Compound  Symmetry  Method  K0 [GPa]
In4Y3La4  Immm, orthorhombic  r2SCAN  48
AgTi(SO4)2  C2/m  r2SCAN+U  44
CuFeCr4S8  F-43m  r2SCAN  95
CuSeO4·H2O  P-1, triclinic  r2SCAN  41
CH4FMgNa3O7P2  P21/m, monoclinic  r2SCAN+rVV10  55
Mg14CuCaO16  P4/mmm, tetragonal  r2SCAN  162
cobalt chromate  Cmcm, orthorhombic  r2SCAN+U  79
ScZnGa2  P4/mmm  r2SCAN  90
CoSc2SnO6  R3  r2SCAN+U  180
GaNi2Zr2  P4/mbm, tetragonal  r2SCAN  147
SnZnCuHf  Pmmm, orthorhombic  r2SCAN  118
SrAuGe3  I4mm  r2SCAN  73